| crystal | symmetry | system | functional | remark | result |
|---|---|---|---|---|---|
| GaSb | F-43m | P on Sb's site at the Ga core of the 90° Shockley partial, Burgers vector 1/6⟨112⟩, line along ⟨110⟩, glide plane (111), core structure: glide set, with the double-period reconstruction, one defect per 17.3 Å of line | r²SCAN | this method missed its lab check in Si | Eb to the dislocation (q = 0, Eb > 0 attractive) 0.26 eV |
| AlN | P63mc | interstitial N at the threading screw (c-type) dislocation, b = [0001], line direction [0001], lowest-energy core found, one defect every 10.0 Å along the line | r²SCAN | this method missed its lab check in Si | binding energy to the dislocation (positive = attractive) at a Fermi level 1.18 eV above the VBM 5.09 eV; binding energy to the dislocation (positive = attractive) at a Fermi level 3.33 eV above the VBM 5.01 eV |
| GaAs | F-43m | Al on Ga's site at the As core of the 30° Shockley partial, Burgers vector 1/6⟨112⟩, line along ⟨110⟩, glide plane (111), core structure: glide set, with its core atoms paired along the line, one defect per 16.0 Å of line | r²SCAN | this method missed its lab check in Si | binding energy to the dislocation (positive = attractive) at a Fermi level 0.1 eV above the VBM 0.02 eV; binding energy to the dislocation (positive = attractive) at a Fermi level 0.65 eV above the VBM 0.03 eV |
| Si | Fd-3m | interstitial Ar at the 90° Shockley partial, Burgers vector 1/6⟨112⟩, line along ⟨110⟩, glide plane (111), core structure: glide set, with the double-period reconstruction, one defect per 15.4 Å of line | dielectric-dependent r²SCAN hybrid on r²SCAN geometries | the same calculation in r2SCAN missed its lab check | Eb to the dislocation (q = 0, Eb > 0 attractive) 3.12 eV |